Calculated properties

| crystal | case | functional | remark | log10 of the site-normalized net reaction rate in s⁻¹ at 150 °C, with competing channels neglected | log10 of the site-normalized net reaction rate in s⁻¹ at 250 °C, with competing channels neglected | log10 of the site-normalized net reaction rate in s⁻¹ at 350 °C, with competing channels neglected | log10 of the site-normalized net reaction rate in s⁻¹ at 450 °C, with competing channels neglected |
|---|---|---|---|---|---|---|---|
| amorphous HfO2 with 6.7×10¹⁴ OH/cm² | reaction C5H10F3OSi* + H* → C5H11F3OSi at a full inhibitor layer of (dimethylamino)dimethyl(3,3,3-trifluoropropyl)silane (bound by SiMe2(C2H4CF3)(NMe2) + H* → SiC5H10F3* + C2H7N; 1.7 per nm²), 1.19 nm² cell | transition-state theory on optB88-vdW//r²SCAN+rVV10 | r2SCAN+rVV10 missed its lab check on layers' densities and losses; one patch of a glass that a learned potential made | -8.3 | -3.0 | 0.6 | 3.1 |